Computed values

Compound  Case  Functional  Remark  Zinc-67 quadrupolar coupling C_Q [MHz]
amorphous InGaZnO4 (cooled at 3 K/ps)  Zn atom (bonded to 3 O and 1 H; to 4 O without the defect; 1.93 Å from the defect) at an O vacancy holding one H (charge +1; as H on metal; the missing O was bonded to 1 Ga and 3 Zn; nearest metals Ga at 1.8 Å, Zn at 1.9 Å, Zn at 2.9 Å, Zn at 3.1 Å and Ga at 3.3 Å)  LAK on r2SCAN geometries  such values missed their lab check; a learned potential made the glass; includes a lasting rearrangement of the glass  30.7